First-principles data

| Formula | Theory | Remark | Thermochemical threshold at 0 K [eV] |
|---|---|---|---|
| gas-phase dissociative ionization e⁻ + GeCl3(OPh) → GeCl3 + OPh⁺ + 2 e⁻ | B2GP-PLYP-D3(BJ)//ωB97X-D3(BJ) | not checked against measurements | 11.50 |
| gas-phase dissociative ionization e⁻ + toluene → C7H7⁺ (SMILES Cc1[c]cccc1) + H + 2 e⁻ | ωB97M-V//ωB97X-D3(BJ) | - | 12.65 |
| gas-phase dissociative ionization e⁻ + SeMe → Se + CH3⁺ + 2 e⁻ | PBE0-D3(BJ)//ωB97X-D3(BJ) | not checked against measurements | 12.73 |
| the gas-phase dissociative ionization e⁻ + NbEtF4 → NbEtF3⁺ + F + 2 e⁻ | ωB97M-V//ωB97X-D3(BJ) | not checked against measurements | 12.65 |
| gas-phase dissociative ionization e⁻ + MoMeF → MoMe⁺ + F + 2 e⁻ | ωB97M-V//ωB97X-D3(BJ) | not checked against measurements | 12.38 |
| the gas-phase dissociative electron attachment e⁻ + Si(CH2Ph)F3 → Si(CH2Ph)F2⁻ + F | ωB97M-V//ωB97X-D3(BJ) | not checked against measurements | 4.99 |
| electron-impact cracking of MnI₂ gas to MnI⁺ + I + 2e⁻ | B2GP-PLYP-D3(BJ)//ωB97X-D3(BJ) | not checked against measurements; includes a large, rough spin-orbit shift | 10.81 |
| gas-phase dissociative ionization e⁻ + SiMe4 → SiMe3 + CH3⁺ + 2 e⁻ | B2GP-PLYP-D3(BJ)//ωB97X-D3(BJ) | not checked against measurements | 13.63 |
| the gas-phase dissociative ionization e⁻ + InH2Ph → InHPh + H⁺ + 2 e⁻ | r2SCAN-D4//ωB97X-D3(BJ) | not checked against measurements | 16.54 |
| gas-phase dissociative electron attachment e⁻ + Ru(allyl)Cl(CO)3 → Ru(allyl)(CO)3 + Cl⁻ | B2GP-PLYP-D3(BJ)//ωB97X-D3(BJ) | not checked against measurements | -0.04 |
| dissociative attachment reaction e⁻ + Zr(SH)₄(g) → Zr(SH)₃⁻(g, rearranged) + SH(g) | PBE0-D3(BJ)//ωB97X-D3(BJ) | not checked against measurements | 0.59 |
| the gas-phase dissociative ionization e⁻ + Ga(C5Me5)Me2 → GaMe2 + C5Me5⁺ + 2 e⁻ | PBE0-D3(BJ)//ωB97X-D3(BJ) | not checked against measurements | 9.29 |
| the gas-phase dissociative electron attachment e⁻ + RuFCl2 → RuFCl⁻ + Cl | ωB97M-V//ωB97X-D3(BJ) | not checked against measurements | -0.02 |
| Cl⁻ formation from gas-phase BiCl by electron attachment with loss of atomic Bi | ωB97M-V//ωB97X-D3(BJ) | not checked against measurements | -0.46 |
| the gas-phase dissociative ionization e⁻ + SiMe3(NiPr2) → SiMe3⁺ + NiPr2 + 2 e⁻ | PBE0-D3(BJ)//ωB97X-D3(BJ) | not checked against measurements | 9.95 |
| the gas-phase dissociative electron attachment e⁻ + InCl2(OMe) → InCl(OMe) + Cl⁻ | PBE0-D3(BJ)//ωB97X-D3(BJ) | not checked against measurements | 0.09 |